DFT results

According to rev-vdW-DF2//r2SCAN+rVV10, the reaction O-H* + Hf(NMe2)4 → O-Hf(NMe2)3* + HNMe2 (Hf(NMe2)4 = tetrakis(dimethylamido)hafnium) at a full inhibitor layer of pyrrole (bound by pyrrole + OH* → C4H4N* + H2O; 3.3 per nm²), less one molecule per cell, on amorphous HfO2 with 6.7 OH per nm² (1.19 nm² cell) (remark: not checked against measurements; one patch of a glass that a learned potential made; the top may be a constrained point on the way into the layer) has a saddle-point energy relative to the isolated reactants of -0.74 eV and a change in transition-state energy on inhibition, inhibited minus uninhibited, most favourable site on each surface of 0.93 eV.

At the r2SCAN+rVV10 level, the reaction O-H* + HfCl4 → O-HfCl3* + HCl at a full inhibitor layer of butanethiol (bound by BuSH + OH* → C4H9S* + H2O; 3.1 per nm²) on amorphous Ta2O5 with 4.7 OH per nm² (1.27 nm² cell) (remark: not checked against measurements; an unconfirmed saddle; one patch of a glass that a learned potential made; the slab has a lower form) shows a saddle-point energy relative to the isolated reactants of -0.68 eV, an activation barrier from the adsorbed state of 0.87 eV and a change in transition-state energy on inhibition, inhibited minus uninhibited, most favourable site on each surface of 0.70 eV.

According to HSE06-D3(BJ)//r2SCAN+rVV10, the reaction O-H* + Ru(C6H6)(chd) → O-Ru(C6H6)(chd·H)* (Ru(C6H6)(chd) = (benzene)(1,3-cyclohexadiene)ruthenium) at a full inhibitor layer of (dimethylamino)trimethylsilane (bound by SiMe3(NMe2) + H* → SiC3H9* + C2H7N; 2.8 per nm²), less one molecule per cell, on amorphous SiO2 with 4.1 OH per nm² (1.45 nm² cell) (remark: not checked against measurements; an unconfirmed saddle; one patch of a glass that a learned potential made; the slab has a lower form) has a saddle-point energy relative to the isolated reactants of 0.81 eV, an activation barrier from the adsorbed state of 1.55 eV and a change in transition-state energy on inhibition, inhibited minus uninhibited, most favourable site on each surface of 1.14 eV.

At the r2SCAN on r2SCAN+rVV10 geometries level, the reaction Si-C + NH3 → Si-NH2 + H-C of one molecule with one Si-C bond in bridged organosilica glass (SiCOH) with 25% CH2 and 75% O bridges (simulated as Si32C16O48H32) (for one 1.88 Å Si–C bond selected for low transition-state energy, attacked Si coordinated by 1 O and 3 C, leaving C by 2 H and 2 Si, at 103°, 112° and 120° to the breaking bond) (remark: barely checked against measurements; the glass is a bond-switching model; probably about 0.2 eV too low, to judge by coupled cluster on molecules) shows an E(TS) − E(free molecule) − E(empty glass) of 1.77 eV and a ΔE‡ relative to the molecule's lowest minimum beside the bond of 0.75 eV.

At the rev-vdW-DF2//r2SCAN+rVV10 level, the reaction AcOH → C2H3O2* + H* (by C-H scission; AcOH = acetic acid) on bare Mo(110) (1.12 nm² cell) (remark: r2SCAN+rVV10 missed its lab check on barriers) shows a saddle-point energy relative to the isolated reactants of -1.01 eV.

According to optB88-vdW//r2SCAN+rVV10, the reaction MoCl5 → MoCl4* + Cl* at a full inhibitor layer of ethanol (bound by EtOH + OH* → C2H5O* + H2O; 5.4 per nm²), less one molecule per cell, on amorphous Al2O3 film surface with an areal OH density of 7.2/nm² (surface cell area 1.11 nm²) (remark: not checked against measurements; from a constrained structure, not a true saddle; one patch of a glass that a learned potential made; the slab has a lower form; the true top may be higher) has a saddle-point energy relative to the isolated reactants of 0.99 eV, an activation barrier from the adsorbed state of 2.08 eV and a change in transition-state energy on inhibition, inhibited minus uninhibited, most favourable site on each surface of 2.57 eV.

At the r2SCAN+rVV10 level, the reaction [C4H10O3Si]H* + MoO2Cl2 → [C4H10O3Si]MoO2Cl* + HCl at a full inhibitor layer of butyltrihydroxysilane (bound by Si(nBu)(OH)3 + NH2* → SiC4H11O3* + NH3; 3.4 per nm²) on amorphous Si3N4 with 4.3 NH2 and 4.3 NH per nm² (1.16 nm² cell) (remark: not checked against measurements; an unconfirmed saddle; its edge-sharing tetrahedra may be unusually reactive; one patch of a glass that a learned potential made; the slab has a lower form) shows a saddle-point energy relative to the isolated reactants of 0.05 eV and an activation barrier from the adsorbed state of 0.64 eV.

At the PBE0-D3(BJ) on r2SCAN+rVV10 geometries level, the reaction Si-O + H2O → Si-OH + H-O of one molecule with one Si-O bond in porous organosilicate glass (SiCOH) with a CH3:Si ratio of 2:3 (Si27C18O45H54 model) (minimum encountered when sampling such bonds) (remark: barely checked against measurements; the glass is a bond-switching model; probably about 0.2 eV too low, to judge by coupled cluster on molecules) shows an E(TS) − E(free molecule) − E(empty glass) of 1.05 eV.

According to PBE0-D3(BJ) on r2SCAN+rVV10 geometries, the reaction Si-H + H2 → Si-H + H2 of one molecule with one Si-H bond in hydrogenated amorphous silicon carbide (a-SiC:H, 42 at.% H, Si40C44H60 cell) (minimum encountered when sampling such bonds) (remark: barely checked against measurements; the glass is a bond-switching model; probably about 0.2 eV too low, to judge by coupled cluster on molecules) has an E(TS) − E(free molecule) − E(empty glass) of 2.28 eV.

According to rev-vdW-DF2//r2SCAN+rVV10, the reaction HfCl4 → HfCl3* + Cl* at a full inhibitor layer of butanal (bound by butanal → C4H7O* + ½ H2; 3.8 per nm²), less one molecule per cell, on clean (0001) facet of Ru (surface cell area 1.57 nm²) (remark: not checked against measurements; from a constrained structure, not a true saddle; the inhibitors move aside, over an unknown barrier) has a saddle-point energy relative to the isolated reactants of -1.93 eV, an activation barrier from the adsorbed state of 0.18 eV and a change in transition-state energy on inhibition, inhibited minus uninhibited, most favourable site on each surface of 0.39 eV.

At the PBE0-D3(BJ) on r2SCAN+rVV10 geometries level, the reaction Si-O + H2O → Si-OH + H-O of one molecule with one Si-O bond in Si32P4O74 model of phosphosilicate glass with one phosphorus atom per eight silicon atoms (for one representative 1.62 Å Si–O bond, attacked Si coordinated by 4 O, leaving O by 2 Si, Si–O–Si angle 148°) (remark: barely checked against measurements; the glass is a bond-switching model; probably about 0.2 eV too low, to judge by coupled cluster on molecules) shows an E(TS) − E(free molecule) − E(empty glass) of 1.58 eV and a ΔE‡ relative to the molecule's lowest minimum beside the bond of 1.70 eV.

At the rev-vdW-DF2//r2SCAN+rVV10 level, the reaction WCl5 → WCl4* + Cl* at a full inhibitor layer of aniline (bound by aniline → C6H6N* + ½ H2; 2.0 per nm²) on bare W(110) (1.48 nm² cell) (remark: not checked against measurements; from a constrained structure, not a true saddle; the inhibitors move aside, over an unknown barrier) shows a saddle-point energy relative to the isolated reactants of -3.56 eV and an activation barrier from the adsorbed state of 0.57 eV.